We ran HSE06 on r2SCAN geometries on an O atom (bonded to 3 Ga at 1.87 to 1.94 Å) in amorphous Ga-Zn mixed oxide with a molar Ga-to-Zn ratio of 2:1 (melt-quench model no. 7, without defects) (remark: such values missed their lab check; a learned potential made the glass) and found that its quadrupole coupling C_Q of ¹⁷O is 5.99 MHz.
We ran DFT (r2SCAN) on an O atom (bonded to 2 In and 2 Ga at 1.88 to 2.65 Å) in amorphous In-Ga mixed oxide with a molar In-to-Ga ratio of 1:5 (melt-quench model no. 5, without defects) (remark: such values missed their lab check; a learned potential made the glass) and found that its quadrupole coupling C_Q of ¹⁷O is 2.45 MHz and its field-gradient asymmetry η is 0.27.